crystal & symmetry & functional & remark & result \\
\hline
TiPt₂Al & P4/mmm & optB88-vdW & - & lowest optical phonon at the zone centre (negative if imaginary) 74.09 cm⁻¹ \\
MgC₂ (magnesium dicarbide) & I4/mmm & PET-OMAD-S (machine-learned potential) & without LO-TO splitting & highest zone-center phonon frequency 1880 cm⁻¹ \\